Formula	Symmetry	Functional	Remark	Ratio of bulk to shear moduli (K/G)	P-wave velocity V_P [km s⁻¹]	Transverse speed of sound [km s⁻¹]	Average sound velocity [km s⁻¹]	Debye temperature (Θ_D) [K]	κ_ph,min [W/m·K]
tetragonal Ag4CaLa3	P4/mmm	r2SCAN meta-GGA	metallic, and in good metals electrons carry most of the heat	2.73	3.36	1.66	1.87	185	0.41
monoclinic CoGaY4	C2/c	r2SCAN meta-GGA	metallic, and in good metals electrons carry most of the heat	2.42	3.82	1.97	2.21	221	0.49